First-principles data

When Al on Zr's site next to Y on Zr's site in monoclinic ZrO2 (P21/c) (charge -1, spin 1/2, about C1 symmetry, nucleus: O with 3 Zr at 2.11 to 2.17 Å and 1 O at 2.18 Å, 2.18 Å from the atom with the most spin) is calculated with PBEsol on HSE06 geometries (remark: this charge is never the stable one), the a_iso(¹⁷O) is -48.1 MHz, the ¹⁷O dipolar hyperfine coupling T (A∥ = a_iso + 2T) is -62.8 MHz, the e²qQ/h for ¹⁷O is -5.31 MHz and the Voronoi spin population of the atom is 0.399 electrons. When a H–F defect pair (H_i–F_O) in theta-Al2O3 (charge +1, spin 1/2, on the O site with 3 Al at a mean 1.83 Å, about C1 symmetry, nucleus: O with 1 H at 1.44 Å and 3 Al at 1.79 to 1.94 Å, 1.44 Å from the atom with the most spin) is calculated with HSE06 (remark: this charge is never the stable one), the a_iso(¹⁷O) is -163 MHz, the ¹⁷O dipolar hyperfine coupling T (A∥ = a_iso + 2T) is -36.5 MHz, the e²qQ/h for ¹⁷O is 1.07 MHz, the EFG asymmetry parameter η is 0.80, the Voronoi spin population of the atom is 0.222 electrons and the integrated s spin density inside the atomic PAW sphere is 0.019 electrons.